Calculated properties

- SiO₂ on the polar planes of GaN, Ga atom (bonded to 4 N at 1.92 to 1.99 Å; 1.3 Å into the GaN from the interface at the N face (000-1) of GaN) in a stack: r2SCAN ΔSCF on HSE06 geometries (remark: atoms' shifts narrowly missed their lab check; one small model of the interface) Ga 2p core-level shift with respect to the mean binding energy in the GaN interior 0.20 eV
- amorphous InGaZnO₄ generated with a cooling rate of 270 K/ps, Ga atom (neighbours O at 1.79, 1.86, 1.86 and 1.89 Å; nearest metal Zn at 3.11 Å), pristine, quenched model 2: HSE06 ΔSCF on r2SCAN geometries (remark: not checked against measurements; a learned potential made the glass) ΔEB(Ga 2p) with respect to the pristine-film Ga average 0.24 eV
- beta-gallium oxide, Si_{Ga}, charge +1, on the Ga site with 4 O at 1.84 to 1.87 Å, atom: Ga with 4 O at 1.83 to 1.89 Å, 3.0 Å from the defect: r2SCAN ΔSCF (remark: such values missed their lab check, which had only other elements) ΔEB(Ga 2p) relative to the same site in the perfect lattice 0.57 eV, Ga 2p XPS chemical shift vs. the mean of all gallium sites in the defect-free crystal 0.61 eV, initial-state Ga 2p binding-energy shift with respect to the corresponding site in the pristine crystal 0.54 eV, final-state relaxation contribution to the Ga 2p BE shift from the perfect-lattice value at the same site 0.03 eV
- amorphous mixed oxide of indium, gallium and zinc in the atomic proportions 1:2:1, Ga atom (with a share of the trapped electrons; neighbours O at 1.84, 1.84 and 1.89 Å; nearest metal In at 2.59 Å; 1.61 Å from the defect) at an O vacancy (charge 0; the missing O was bonded to 1 In, 1 Ga and 1 Zn; nearest metals Ga at 1.6 Å, Zn at 1.8 Å, In at 2.0 Å, Zn at 3.4 Å and Ga at 3.5 Å): LAK ΔSCF on r2SCAN geometries (remark: not checked against measurements; a learned potential made the glass) ΔEB(Ga 2p) with respect to the pristine-film Ga average -0.65 eV
- amorphous mixed oxide of indium, gallium and zinc in the atomic proportions 2:3:1, nearest metal to an H on metal at interstitial H (charge -1): HSE06 ΔSCF on r2SCAN geometries (remark: not checked against measurements; a learned potential made the glass; without the cell's charged background, about 0.2 eV higher per unit of positive charge; most sites include a lasting rearrangement of the glass; most sites probably have a lower form) Ga 2p core-level shift (CLS) averaged over 4 Ga sites and referenced to the mean Ga binding energy in the defect-free film -0.30 eV, lowest Ga 2p binding energy shift among 4 Ga sites with respect to the Ga average in the defect-free film -0.47 eV, Ga 2p BE shift vs. the defect-free film's Ga mean (highest of 4 sites occupied by Ga) -0.12 eV
- amorphous mixed oxide of indium, gallium and zinc in the atomic proportions 1:3:2, Ga atom (neighbours O at 1.82, 1.82 and 1.83 Å; H at 1.69 Å; nearest metal Zn at 2.97 Å; 1.69 Å from the defect) at an O vacancy holding one H (charge +1; as H on metal; the missing O was bonded to 2 In, 1 Ga and 1 Zn; nearest metals Ga at 1.7 Å, In at 2.1 Å, In at 2.6 Å, Zn at 2.6 Å and Ga at 3.7 Å): r2SCAN ΔSCF (remark: not checked against measurements; a learned potential made the glass; without the cell's charged background, about 0.2 eV higher per unit of positive charge) ΔEB(Ga 2p) with respect to the pristine-film Ga average -0.02 eV
- a-In-Ga-O (cation ratio In:Ga = 1:5), Ga atom (with a share of the trapped electrons; neighbours O at 1.86, 1.88 and 1.89 Å; nearest metal Ga at 2.56 Å; 1.65 Å from the defect) at an O vacancy (charge 0; the missing O was bonded to 4 Ga; nearest metals Ga at 1.3 Å, Ga at 1.6 Å, Ga at 2.3 Å, Ga at 2.3 Å and Ga at 3.4 Å): r2SCAN ΔSCF (remark: not checked against measurements; a learned potential made the glass) ΔEB(Ga 2p) with respect to the pristine-film Ga average -0.50 eV